| Compound | Symmetry | Theory | Result |
|---|---|---|---|
| triclinic Ni2Pd6Au3 | P-1 | r²SCAN | average Bader volume per Ni atom 11.3 Å³; average Bader volume per Pd atom 15.1 Å³; average Bader volume per Au atom 17.5 Å³ |
| monoclinic Ga2ZrI4Br2 | C2/m | r2SCAN+rVV10 | average Bader volume per Ga atom 28.8 Å³; average Bader volume per Zr atom 13.7 Å³; average Bader volume per I atom 45.8 Å³; average Bader volume per Br atom 37.9 Å³ |
| orthorhombic SrNiSn4 | Cmcm | r²SCAN | average Bader volume per Sr atom 19.7 Å³; average Bader volume per Ni atom 16.1 Å³; average Bader volume per Sn atom 27.9 Å³ |
| monoclinic Ca3Ga2Ge2 | C2/m | r²SCAN | average Bader volume per Ca atom 15.2 Å³; average Bader volume per Ga atom 26.5 Å³; average Bader volume per Ge atom 35.1 Å³ |